The reaction Al* + 3 F* + 2 H(Me2amd)(g) → Al vacancy + AlF(Me2amd)2(g) + 2 HF(g) (Me2amd = N,N'-dimethylacetamidinate) at a top Al atom (originally bonded to 3 O and 3 F) on fluorinated α-Al2O3(0001) with 15.3 F/nm² (1.37 nm² cell) was studied in r²SCAN+rVV10 (remark: this method missed its lab check on which materials etch), where its overall reaction energy per atom removed equals 5.06 eV.
Within PBEsol, wurtzite AlN with 25% Sc on the cation sublattice ((0001) film at +1% biaxial strain, one quasi-random Al36Sc12N48 cell, single domain) (remark: not checked against measurements) is found to have a piezoelectric constant d33,f of a clamped film (along its normal) of 13.73 pm/V.
the reaction Ru(CH2CHCHCH2)(CO)3* → Ru(CH2CHCHCH)(CO)3* + H* on Ru(0001) was studied in rev-vdW-DF2, where its C-H distance in the transition state (breaking bond) equals 1.58 Å, its magnitude of the transition state's imaginary frequency (rigid slab) equals 841 cm-1, its net Bader charge on the adsorbate in the transition state equals -1.24 e and its zero-point correction to the forward barrier equals -0.14 eV.
MoOI* → MoO* + I* on the Si-terminated tetragonal MoSi2(112) surface was studied in harmonic transition-state theory on r²SCAN+rVV10//rev-vdW-DF2 (remark: the same calculation in rev-vdW-DF2 missed its lab check on barriers), where its log10 of the forward rate constant in s⁻¹ (200 °C) equals 6.6, its log10 of the forward rate constant in s⁻¹ (300 °C) equals 7.6, its log10 of the forward rate constant in s⁻¹ (400 °C) equals 8.3 and its log10 of the backward rate constant in s⁻¹ (300 °C, per site at unit coverages) equals 10.2.
diffusion of the N vacancy in bulk WC-type TaN was studied in RPBE (remark: not checked against measurements), where its migration barrier equals 3.77 eV.
Within r²SCAN on HSE06 geometries, a complex of O on the N site and the Si vacancy in sinoite (disilicon dinitride oxide) (charge -2, spin 1/2, about C1 symmetry, nucleus: O with 2 Si at 1.63 to 1.67 Å, 2.63 Å from the atom with the most spin) is found to have a quadrupole coupling eQVzz/h of ¹⁷O of -5.76 MHz and a net spin on the atom (in its Voronoi cell) of 0.009 electrons.
Within LAK on r²SCAN geometries, an O atom (bonded to 1 In and 2 Ga at 1.86 to 2.19 Å) in a-InGaZnO4 (cooling rate 3 K/ps) (defect-free, quenched sample 2) (remark: such values missed their lab check; a learned potential made the glass) is found to have a quadrupole coupling C_Q of ¹⁷O of 5.44 MHz.
Within r²SCAN+rVV10//rev-vdW-DF2, CH2CCH(a) → CHCCH(a) + H(a) on the Si-terminated (10-12) face of TaSi2 (remark: not checked against measurements; the surface itself rearranges) is found to have a reaction energy (each species adsorbed separately) of -0.12 eV.
Within DD-r²SCAN, a complex of C replacing O and the O vacancy in ordered Hf0.5Zr0.5O2 (Pc) (an ordered alloy, in its lowest form at each charge) (remark: its two charges lie on unlike sites or axes; not checked against measurements) is found to have a transition level above valence band (+2/0) of 3.29 eV, a pressure coefficient of the transition level's height above the valence band (+2/0) of 2 meV/GPa and a pressure coefficient of the transition level's depth below the conduction band (+2/0) of 11 meV/GPa.
Within transition-state theory on r²SCAN+rVV10 (no better than guessing on published processes), the initial uptake of GeH4 with no inhibitor on bare Si(100), with buckled dimers (p(2×2)) versus amorphous Si3N4 with 4.3 NH2 and 4.3 NH per nm² (precursor at 10 Pa) (remark: this method missed its lab check on sticking probabilities; first steps on ideal surfaces, not a film's selectivity; one patch of a glass that a learned potential made; the limits are for a further step that takes 1 s or no time; the slab has a lower form; this approach missed its lab check on selectivity; uptake on bare Si may be too low) is found to have a lower limit of log10 of the uptake rate on bare Si over that on Si3N4 (400 °C) of 6.8, a lower limit of log10 of the uptake rate on bare Si over that on Si3N4 (500 °C) of 5.9, a lower limit of log10 of the uptake rate on bare Si over that on Si3N4 (600 °C) of 4.9, a upper limit of log10 of the uptake rate on bare Si over that on Si3N4 (400 °C) of 13.7, a upper limit of log10 of the uptake rate on bare Si over that on Si3N4 (500 °C) of 12.0 and a upper limit of log10 of the uptake rate on bare Si over that on Si3N4 (600 °C) of 10.5.
the gas-phase ion-pair formation e⁻ + SiH3(NHMe) → SiH3⁻ + NHMe⁺ (rearranged) + e⁻ was studied in ωB97M-V//ωB97X-D3(BJ) (remark: not checked against measurements), where its thermochemical threshold energy at 0 K equals 8.60 eV.
hydrogen interstitial (H_i) in a-In-Ga-Zn-O with In:Ga:Zn = 3:1:1 (charge +1, as a hydroxyl whose O is bonded to In at 2.13 Å, In at 2.29 Å, In at 2.54 Å, with the next O 2.03 Å from H) was studied in r²SCAN (remark: a learned potential made the glass; this method's wavenumbers just missed their lab check), where its harmonic O-H stretch wavenumber equals 3440 cm-1, its O-H bond length equals 0.981 Å and its Bader charge of H equals 0.62 e.
the reaction between adsorbed H2O and one oxygen adatom to yield 2 surface-bound OH species on the Co/Si-terminated (100) face of CoSi was studied in RPBE//rev-vdW-DF2 (remark: not checked against measurements), where its reaction energy (each species adsorbed separately) equals -0.73 eV.
Within PBEsol, polar orthorhombic (Pca2_1) HfO2, Gd on 3.12% of cation sites, Sc on 3.12% of cation sites, compensating O vacancies on 1.56% of O sites (stress-free, one quasi-random Hf30GdScO63 cell, uniform polarization reversal with the polar and spacer layers swapping roles) (remark: the same calculation in r2SCAN+rVV10 missed its lab check; another path to the same state is lower; real films switch at far lower fields) is found to have an intrinsic coercive field from the path's steepest slope (forward) of 17.1 MV/cm and an intrinsic coercive field from the path's steepest slope (backward) of 13.7 MV/cm.
Within r²SCAN+rVV10//rev-vdW-DF2, MoO(OH)Br2(ads) → MoO2Br2(ads) + H(ads) on the Mo(111) surface (remark: the same calculation in rev-vdW-DF2 missed its lab check; only an estimate, as no saddle converged) is found to have an activation barrier from the adsorbed reactant of 0.66 eV.
Within HSE06 at r²SCAN's lattice, B on Si's site next to interstitial C in 4H-SiC (P63mc) (4H polytype, charge +1, Cs symmetry) is found to have a bond length B-C (the shortest at the defect) of 1.459 Å.